Simulation summary

| crystal | space group | system | method | remark | result |
|---|---|---|---|---|---|
| tetragonal Sn2Pt5 | P4/mmm | +1% uniaxial strain along [110] | r2SCAN | - | volume 17.6 Å³ per atom |
| orthorhombic Pd3Co3Fe | Imm2 | at 12 GPa | r2SCAN | doubtful: the cell's symmetry or starting geometry may have kept it from a lower structure | net moment 1.38 μB per atom |
| In5Ga3Se7S | P3m1 | - | PBEsol+D3(BJ) | doubtful: it includes the strain energy of another functional's geometry | energy of formation -0.45 eV per atom |
| rhombohedral TiPbZnMgO6 | R3 | on the lattice of MgZnPbMnO6 | HLE17 | doubtful | hole mass (harmonic mean over directions) 1.731 m_e |
| monoclinic NiSbSe4 | C2/m | at 2 GPa | optB88-vdW | - | density of states within about 0.2 eV of the Fermi level 0.611 states/eV per atom |
| Y5ScFe2O2 | Amm2 | on the lattice of Y5ScGa2O2 | PBEsol | doubtful | density of states within about 0.2 eV of the Fermi level 0.923 states/eV per atom; spin polarisation near the Fermi level -5.89 %; largest spin moment on one atom 1.869 μB |
| monoclinic C10H24N2NiO6 | C2 | at 1 GPa | SCAN | - | largest spin moment on one atom 1.679 μB |
| tetragonal Pt2FeTi | I4/mmm | - | HSE12s | - | density of states within about 0.2 eV of the Fermi level 0.283 states/eV per atom; spin polarisation near the Fermi level -5.83 %; largest spin moment on one atom 3.601 μB |
| tetragonal InCs2F5 | P4/mmm | +1.5% biaxial strain in the (001) plane | GAM | - | volume 25.6 Å³ per atom |
| tetragonal V4W4Ta | I4/mmm | - | r2SCAN | - | volume 14.9 Å³ per atom |
| tetragonal In2Au2Sr | P4/nmm | - | HSE12s | - | density of states within about 0.2 eV of the Fermi level 0.408 states/eV per atom |
| Ti2PdS6 | P-1 | - | SCAN0 | - | theoretical smallest direct gap 2.199 eV |
| monoclinic Sn3Ti2S5Se5 | Cm | - | rev-vdW-DF2 | - | volume 23.2 Å³ per atom |
| trigonal AgNiB2F8 | P-3m1 | on the lattice of PdAgB2F8 | optB88-vdW | - | net moment 0.11 μB per atom |
| cubic CoFeTiGe | F-43m | on the lattice of CrFeCoGe | PBEsol | - | bulk modulus 281 GPa |
| orthorhombic Sc3Al5 | Cmmm | on the lattice of Mg5Sc3 | HSE06 | - | density of states within about 0.2 eV of the Fermi level 0.513 states/eV per atom |
| hexagonal FeReGe | P6_3/mmc | - | r2SCAN | - | net moment 1.00 μB per atom |
| tetragonal Cu4FeS5 | I-4 | - | PBEsol | - | net moment 0.19 μB per atom |
| RbAsH4 | C2 | - | r2SCAN | - | theoretical smallest direct gap 2.804 eV |
| C6H14N4O4S2 | P-1 | - | PBEsol | doubtful: it includes the strain energy of another functional's geometry | energy of formation -0.44 eV per atom |
| tetragonal ZrK2PoO6 | P4/mmm | P4/mmm order with 67% unlike pairs | PET-MAD-S 1.6 (machine-learned potential) | - | energy relative to the Fm-3m order 44.73 meV/atom |
| Pb3BeS4 | P4/mmm | - | PET-MAD-S 1.6 (machine-learned potential) | without LO-TO splitting | top optical phonon 667 cm⁻¹ |
| monoclinic Fe7ZrHf | Cm | - | r2SCAN | - | net moment 1.67 μB per atom |
| tetragonal NiRuSc4 | I422 | at 4 GPa | PBEsol | - | volume 18.0 Å³ per atom |